Hf2CN4 (P-3m1), (11-20) surface, 7.0 Å film by HSE06 => ionization energy 5.67 eV
Ca2VO3 (C2/m) by HLE17 => calculated max. energy gap near EF 2.363 eV, calculated energy of the lowest unoccupied state relative to the highest occupied state 2.363 eV
tetragonal Mo7Ag (P4/mmm) by mBEEF => near-Fermi-level density of states (DOS, window half-width ≈ 0.4 eV) 0.802 states/eV per atom
TaGe2 (P3212), Bi substituting for Ge, 1 in 18 by PET-OMat-S (machine-learned potential) => substitution energy 2.10 eV
tetragonal LaIrRhSnP (P4/nmm), (100)-oriented surface, 8.2 Å film by vdW-DF2 (remark: doubtful: it includes the strain energy of another functional's geometry) => surface energy σ 0.50 J m⁻²
orthorhombic Li2Ba2BiSb (Imma) by SevenNet-0 (machine-learned potential) => arithmetic mean of the Voigt and Reuss shear moduli 15.59 GPa, isotropic Young's modulus in the Voigt–Reuss–Hill (VRH) scheme 40.26 GPa, largest normal-mode wavenumber at the simulation cell's Brillouin-zone center 270.1 1/cm, excess enthalpy over a mechanical mixture of P4/nmm LiBaBi and P4/nmm LiBaSb 2.164 meV atom⁻¹, Poisson's ratio (Voigt–Reuss–Hill average) 0.291, isotropic aggregate VP 3.134 km/s
tetragonal TaNb2Si2 (P4/mbm) by PET-OMat-S (machine-learned potential) => volume per atom 16.0 Å3/atom
rhombohedral Sc4HfAl2 (R-3m) by r2SCAN+SOC => calculated energy band gap 0.00 eV
Ga5Al2P4Sb3 (Cm), neutral Ga-on-P antisite (site 1 of 4), 42-atom cell by r2SCAN => average displacement of first-nearest-neighbor atoms away from the defect site 0.038 Å, maximum host-atom displacement 0.074 Å
tetragonal Nb5Ir4Pd (P4/mmm), (101)-oriented surface, 8.4 Å film by r2SCAN => electron work function 4.09 eV
monoclinic Sc4As2SeS (P2/m), neutral V_As (site 1 of 2), 32-atom cell, from the pure elements by LDA (remark: doubtful: it includes the strain energy of another functional's geometry) => E_form 3.63 eV
TaMoN (P4/nmm), (110) surface, 8.7 Å film by PBEsol => surface energy σ 2.61 J m⁻²
tetragonal CsKH2Br4 (I422) by r2SCAN => arithmetic mean of the Voigt and Reuss shear moduli 4.11 GPa, isotropic Young's modulus in the Voigt–Reuss–Hill (VRH) scheme 11.08 GPa, excess enthalpy over a mechanical mixture of I4/mcm KHBr2 and I4/mcm CsHBr2 15.88 meV atom⁻¹, Poisson's ratio (Voigt–Reuss–Hill average) 0.346
orthorhombic SrLaTi2O6 (Pmn21), H_O (site 3 of 4), 1 in 24 by r2SCAN => near-Fermi-level density of states (DOS, window half-width ≈ 0.4 eV) 0.326 states/eV per atom
Cu2ZnSiSe2Te2 (C2), Sb substituting for Te, 1 in 12 by HSE06 => calculated max. energy gap near EF 1.085 eV, calculated energy of the lowest unoccupied state relative to the highest occupied state 0.000 eV
Ru5Rh, (100) surface slab, about 12 Å thick ({10-11} on the underlying hexagonal axes), with Ag for the outermost Ru by HSE06 => near-Fermi-level density of states (DOS, window half-width ≈ 0.2 eV) 0.806 states/eV per atom